formula, system, method, remark, minimum Co–Co bond length [Å], longest Co-Co bond distance [Å], surface–adsorbate Co–C bond length [Å], distance from Co to the bonded Co atom of the adsorbate [Å]
clean (0001) surface of cobalt, "surface Co atom (bonded to 9 Co, and to 2 C and Co of the adsorbate; 0.3 Å above the adsorbate-free surface's top heavy atom) beside reacted CoCp2 (split into C10H8Co (on Co) and 2 × H (on Co)), coverage = 1.19/nm2", r2SCAN+rVV10, other products may be lower, 2.46, 2.58, 2.36, 2.90